Calculated properties

Formula; Case; Method; Result
reactant complex of the gas-phase abstraction Ru(cymene)(tmm) + OH → Ru(cyclo[C(C(CH3)2)CHCHC(CH3)CHCH])(tmm) + H2O; "doublet; cymene: p-cymene, tmm: trimethylenemethane"; ωB97X-D3(BJ); "entropy at 298 K and 1 bar relative to the separated reactants -126.5 J/(mol K); Ru-O distance (additional bond between the two reactants) 1.93 Å; Ru-O Mayer bond order (additional bond between the two reactants) 0.87; total Hirshfeld charge on the first reactant's atoms 0.28 e; net spin population on the first reactant's atoms 0.91"
reactant complex of the gas-phase oxygen transfer RhCl(CO) + N2O → RhOCl(CO) + N2; triplet; ωB97X-D3(BJ); "entropy at 298 K and 1 bar relative to the separated reactants -111.5 J/(mol K); total Hirshfeld charge on the first reactant's atoms -0.06 e; net spin population on the first reactant's atoms 1.95"
the reactant complex of the gas-phase reaction MoCl5 + cyclo[OSiH2OSiH2OSiH2] → Mo(OSiH2OSiH2OSiH2Cl)Cl4; "doublet; second reactant: a molecular model of a siloxane ring of three Si; surface modeled: silica"; ωB97X-D3(BJ); "entropy at 298 K and 1 bar relative to the separated reactants -180.8 J/(mol K); total Hirshfeld charge on the first reactant's atoms 0.01 e; net spin population on the first reactant's atoms 0.98"
reactant complex of the gas-phase oxygen transfer MoOCl3 + CO → MoCl3 + CO2; doublet; ωB97X-D3(BJ); "entropy at 298 K and 1 bar relative to the separated reactants -152.6 J/(mol K); Mo-C distance (additional bond between the two reactants) 2.32 Å; Mo-C Mayer bond order (additional bond between the two reactants) 0.33; total Hirshfeld charge on the first reactant's atoms -0.19 e; net spin population on the first reactant's atoms 0.99"